DFT results

An aluminum substitutional on nickel in hafnium niobium nickel germanide (HfNbNiGe2) [#12] (1 in 6) was studied in r2SCAN+rVV10, where its mean density of states in a window of roughly ±0.4 eV centred on EF equals 0.405 states/eV per atom.